the Mo2WN3(11-20) surface (space group P-6m2, No. 187) (8.5 Å slab) was studied in PBEsol, where its work function equals 4.4 eV.

the NiRuGeSi(1 0 0) surface (space group P21, No. 4) (4.7 Å slab) was studied in PBEsol, where its work function equals 4.5 eV.

the Ti2ZrN3(0 1 0) surface (space group Immm, No. 71) (8.8 Å slab) was studied in r²SCAN, where its work function equals 2.5 eV.

Within PBE, a thin film exposing the (001) face of tantalum (thickness ~10 Å, W replacing the outermost Ta atoms) is found to have a work function of 4.0 eV.

the actinium dihydride(1 1 1) surface (space group Fm-3m, No. 225) (10.1 Å slab) was studied in r²SCAN, where its work function equals 2.3 eV.

A thin film exposing the (001) face of Ni2Pt (roughly 12 Å in thickness, a {110} face of the cubic parent, outermost nickel substituted with ruthenium) was studied in r²SCAN (remark: doubtful), where its work function equals 4.5 eV.

the WNbCN(11-20) surface (space group P3m1, No. 156) (7.4 Å slab) was studied in PBE, where its work function equals 4.3 eV.

A neutral B-on-C antisite in a sheet of B6C3SeS2 (36-atom cell) was studied in PBEsol (remark: doubtful), where its work function equals 4.9 eV.

Within LDA, the MoW2Si6(1 0 0) surface (space group C2/m, No. 12) (11.8 Å slab) is found to have a work function of 4.9 eV.

the PtIrMn2(0 0 1) surface (space group C2/m, No. 12) (4.3 Å slab) was studied in LDA (remark: not the ground state), where its work function equals 5.0 eV.

Within PBE, the InYN2(1 1 0) surface (space group P4/mmm, No. 123) (7.2 Å slab) is found to have a work function of 3.7 eV.

The (11-20) surface of FeCo2 (space group P-6m2) (3.7 Å film) was studied in PBEsol, where its work function equals 4.3 eV.

A thin film exposing the (100) face of NiCoFe (thickness ≈ 12 Å, indexed as {0001} in the underlying hexagonal cell, Rh substituted for the outermost Co) was studied in LDA, where its work function equals 5.4 eV.

the bcc tungsten(1 1 1) surface (6.4 Å slab) was studied in PBE, where its work function equals 4.1 eV. Experimentally, it has a work function of 4.47 eV (single crystal, (111) face, clean surface).

The (11-20) surface of PbSiGe2 (space group P3m1) (8.5 Å film) was studied in r2SCAN+SOC, where its work function equals 4.3 eV.

Within PBE+D3(BJ), a two-dimensional crystal of NbTaS2Se2 (space group Cm, No. 8) (2-layer slab) is found to have a work function of 5.7 eV.